With DFT-PBEsol, we obtain for orthorhombic CoPdZrSi2 (F222) (F222-type ordering) a DOS within ~0.4 eV of E_F of 0.619 states/eV per atom and an E − E(I-4m2 ordering) of -22.91 meV/atom. Calculations on cubic MoMnAs (P-43m) (+1.5% strain along [110], no Poisson relaxation) with SG4 yield a DOS within ~0.4 eV of E_F of 0.480 states/eV per atom, an E_strain of 2.985 meV/atom and an applied uniaxial stress (σ > 0 for tension) of 4.295 GPa. Calculations on Mn2Ge (P63/mmc) (spins ferromagnetic) with BEEF-vdW yield a DOS within ~0.4 eV of E_F of 0.909 states/eV per atom, a spin polarization ratio near the Fermi energy of -16.74 % and a max. atomic spin moment m_s of 2.587 μB. With rev-vdW-DF2, we obtain for TaW3S5Se3 (Cm) (+2% biaxial strain in the (100) plane) a DOS within ~0.4 eV of E_F of 0.266 states/eV per atom, an E_strain of 11.24 meV/atom and a mean in-plane stress (negative in compression) of 4.660 GPa. Calculations on WCrSi4C6 (P3m1) (+2.4% biaxial strain in the (0001) plane) with MS0 yield a DOS within ~0.4 eV of E_F of 0.179 states/eV per atom, a spin polarization ratio near the Fermi energy of 15.33 % and a max. atomic spin moment m_s of 2.151 μB. With MN15-L, we obtain for triclinic ordered Zr0.5Ti0.5Si2 (P-1) (shear strain of +4.5% between the [100] and [010] directions) a DOS within ~0.4 eV of E_F of 0.291 states/eV per atom. Calculations on trigonal Ti2SiCrC4 (P3m1) (in the Ti2SiMoC4 lattice) with OFR2 yield a DOS within ~0.4 eV of E_F of 0.236 states/eV per atom, a spin polarization ratio near the Fermi energy of 57.42 % and a max. atomic spin moment m_s of 2.129 μB. With DFT-PBEsol, we obtain for orthorhombic Pt5Zn3 (Pbam) a DOS within ~0.4 eV of E_F of 0.537 states/eV per atom, a G_H of 72.74 GPa, a Young's modulus (Voigt–Reuss–Hill average) of 196.7 GPa, a Poisson's ratio (Hill) of 0.352, a longitudinal sound speed in the polycrystalline material of 4.322 km s⁻¹ and an aggregate shear-wave velocity V_S of 2.067 km s⁻¹.